CSi2 (C2/m), -0.8% biaxial strain in the (100) plane
functional: MEAM (force field)
energy relative to the unstrained structure: 1.377 meV/atom
average of the two in-plane principal stresses (tension taken as positive): -2.087 GPa

WMoS4, sheet, -0.5% biaxial strain in its plane
functional: MACE-MPA-0+D3(BJ) (machine-learned potential)
energy relative to the unstrained structure: 0.922 meV/atom
mean normal membrane stress (tension positive): -1.023 N/m

tetragonal hafnium(IV) oxide, (110) biaxial strain, ε∥ = +3%, ε⊥ = 0
functional: revPBE
energy relative to the unstrained structure: 22.46 meV/atom
average of the two in-plane principal stresses (tension taken as positive): 9.825 GPa

CrPtO2 (C2/m), -1% biaxial strain in the (010) plane
functional: PBEsol
energy relative to the unstrained structure: 3.358 meV/atom
average of the two in-plane principal stresses (tension taken as positive): -4.932 GPa

monoclinic In3Ga3Al2N8 (Cm), (100)-plane biaxial strain: +1.5%
functional: PET-MAD-S 1.6 (machine-learned potential)
energy relative to the unstrained structure: 6.326 meV/atom
average of the two in-plane principal stresses (tension taken as positive): 5.140 GPa

monoclinic ordered Si0.5Ge0.375Sn0.125 (Cm), +2.4% [010] uniaxial strain
functional: GFN1-xTB (tight binding)
energy relative to the unstrained structure: 4.054 meV/atom
σ_uniaxial (tensile > 0): 2.224 GPa

tetragonal K2NaMnF6 (I4/mmm), (001)-plane biaxial strain: +1.2%
functional: MACE-MPA-0 (machine-learned potential)
energy relative to the unstrained structure: 1.124 meV/atom
average of the two in-plane principal stresses (tension taken as positive): 0.931 GPa

tetragonal Ba3HfTi2O9 (P4mm), (001) biaxial strain, ε∥ = -3.6%, ε⊥ = 0
functional: SevenNet-l3i5+D3(BJ) (machine-learned potential)
remark: doubtful
energy relative to the unstrained structure: 48.86 meV/atom
average of the two in-plane principal stresses (tension taken as positive): -17.57 GPa

tetragonal Cs2SnGeBr6 (P4/mmm), under +1.5% shear between [100] and [001]
functional: PBEsol
energy relative to the unstrained structure: 0.158 meV/atom
shear stress σs: 0.095 GPa

monoclinic ZrPdS4 (P2/m), (100)-plane biaxial strain: +2.4%
functional: r2SCAN+rVV10
energy relative to the unstrained structure: 9.872 meV/atom
average of the two in-plane principal stresses (tension taken as positive): 3.149 GPa

TiNbN2 (C2/m), +0.8% uniaxial strain along [100]
functional: PET-OMAD-S (machine-learned potential)
energy relative to the unstrained structure: 0.586 meV/atom
σ_uniaxial (tensile > 0): 2.436 GPa

GeSi3O8 (Pmmm), -1.5% uniaxial strain along [001]
functional: CHGNet 0.3.0+D3(BJ) (machine-learned potential)
energy relative to the unstrained structure: 2.832 meV/atom
σ_uniaxial (tensile > 0): -7.460 GPa